Calculated properties

crystal, system, method, remark, result
an isolated pair of neutral Zr and Bi atoms, "lowest electronic state found, relative to the separate atoms", scalar-relativistic MP2, "not checked against measurements; lacks spin-orbit coupling, which matters here", pair potential V(r) at r = 2 Å 3.494 eV; pair potential V(r) at r = 2.4 Å -2.391 eV
"Co–W pair (neutral atoms, isolated)", "lowest-energy electronic solution found, vs. two non-interacting atoms", scalar-relativistic CCSD(T), "not checked against measurements; lacks spin-orbit coupling, which matters here", pair potential V(r) at r = 1 Å 128.2 eV; pair potential V(r) at r = 1.1 Å 74.66 eV; pair potential V(r) at r = 1.2 Å 42.75 eV; pair potential V(r) at r = 1.3 Å 23.75 eV; pair potential V(r) at r = 1.4 Å 12.62 eV; pair potential V(r) at r = 1.5 Å 6.319 eV
"C–Zr pair (neutral atoms, isolated)", "lowest-energy electronic solution found, vs. two non-interacting atoms", scalar-relativistic Hartree-Fock, not checked against measurements, pair potential V(r) at r = 0.4 Å 986.0 eV; pair potential V(r) at r = 0.45 Å 714.4 eV; pair potential V(r) at r = 0.5 Å 531.1 eV; pair potential V(r) at r = 0.6 Å 310.2 eV; pair potential V(r) at r = 0.7 Å 185.7 eV; pair potential V(r) at r = 0.8 Å 110.1 eV
an isolated pair of neutral Se and Tl atoms, "lowest electronic state found, relative to the separate atoms", scalar-relativistic PBE0, not checked against measurements, pair potential V(r) at r = 0.35 Å 9443.6 eV; pair potential V(r) at r = 0.4 Å 6521.3 eV; pair potential V(r) at r = 0.45 Å 4605.9 eV; pair potential V(r) at r = 0.5 Å 3280.1 eV; pair potential V(r) at r = 0.6 Å 1749.6 eV; pair potential V(r) at r = 0.7 Å 1011.1 eV